{"compound": "AlP grown at 720 °C with anion share 0.9, incorporating 47% InP and 10^16.6 zinc atoms per cm³", "method": "VASP (PBEsol)", "log₁₀ of the valence-band hole concentration in cm⁻³": 16.57, "log₁₀(compensating charge density/cm⁻³)": 15.07, "log10 of the solubility limit in cm⁻³": 18.85, "dopant supersaturation [eV]": -0.532}
{"compound": "La2InGe2", "space_group": "P4/mbm", "method": "DFT (PBE)", "net magnetization [μB/atom]": 0.00}
{"compound": "LiUN2", "space_group": "#141", "method": "r2SCAN meta-GGA", "formation enthalpy [eV per atom]": -1.43}
{"compound": "(211) CsCl-type LaIn surface", "space_group": "#221", "method": "r2SCAN+rVV10", "workfunction [eV]": 3.07}
{"compound": "RbCuCl2", "space_group": "#140", "method": "r2SCAN+rVV10", "atomic volume [Å3/atom]": 27.5}
{"compound": "Na-doped SnS (10^20.22 cm⁻³) grown at 700 °C with an anion share of 1", "method": "VASP (PBEsol with hybrid band edges)", "log₁₀ of the valence-band hole concentration in cm⁻³": 20.24, "acceptor ionisation energy [eV]": 0.00140, "log₁₀(compensating charge density/cm⁻³)": 16.04, "log10 of the solubility limit in cm⁻³": 20.55, "dopant supersaturation [eV]": -0.172}
{"compound": "potassium trichlorocuprate(I)", "space_group": "#63", "method": "rev-vdW-DF2", "net magnetization [μB/atom]": 0.00}
{"compound": "Ge: germanium with 1 As added and 2 Ge removed, in charge state +1, structure 04aa50", "method": "r2SCAN meta-GGA", "energy relative to the starting structure [eV]": -0.55}
{"compound": "arsenic(III) oxide", "space_group": "#191", "method": "vdW-DF3-opt2", "net magnetization [μB/atom]": 0.00}
{"compound": "hole in corundum-structured Ga2O3 under strains of +1.2% and 0%", "method": "Our DFT code (PBEsol+U)", "self-trapping energy [eV]": 1.12, "activation barrier for site-to-site hopping [eV]": 0.523, "optical trap depth [eV]": 2.90}
{"compound": "BaLa2Cu6", "space_group": "#191", "method": "r2SCAN meta-GGA", "net magnetization [μB/atom]": 0.00}
{"compound": "PbSeO3", "space_group": "P21/m", "method": "r2SCAN meta-GGA", "density [g/cm^3]": 6.95, "ΔE vs. competing phases [meV atom⁻¹]": -57, "cohesion energy [eV per atom]": 3.89, "experiment": "density 7 g/cm³ (monoclinic, 298 K)"}
{"compound": "Mo2CCl2", "space_group": "#166", "method": "optB86b-vdW", "formation enthalpy [eV per atom]": -0.57}
{"compound": "Cs2CeB6O12", "space_group": "#148", "method": "HSE06 hybrid DFT", "calculated energy band gap [eV]": 4.11}
{"compound": "cesium aluminate", "space_group": "#227", "method": "r2SCAN meta-GGA", "density [g/cm^3]": 4.75, "ΔE vs. competing phases [meV atom⁻¹]": -175, "cohesion energy [eV per atom]": 5.26}
{"compound": "(111) BaPt2As2 surface", "space_group": "#129", "method": "r2SCAN meta-GGA", "surface energy γ [J m-2]": 0.60}